Calculated properties

formula & space group & method & remark & mixing energy relative to TiCu$_2$Al and TiNi$_2$Al in the Fm$\bar{3}$m structure [meV atom⁻¹] \\
\hline
Al1 Cu1 Ni1 Ti1 & F$\bar{4}$3m, no. 216 & r²SCAN & doubtful & -14.01 \\
Al2 Cu3 Ni1 Ti2 & Pn$\bar{3}$m, no. 224 & r²SCAN & doubtful & -10.58 \\